r2SCAN+rVV10 predicts that P21/c HfO2 with 3.12% of the cations replaced by Ba and 6.25% by Ta (stress-free, one quasi-random Hf29Ta2BaO64 cell) has an effective number of nearest neighbors of Ta of 6.7, an average bond length l_av of Ta of 2.046 angstrom, an effective number of nearest neighbors of Hf of 6.7, an average bond length l_av of Hf of 2.127 angstrom, an effective number of nearest neighbors of Ba of 6.7 and an average bond length l_av of Ba of 2.470 angstrom.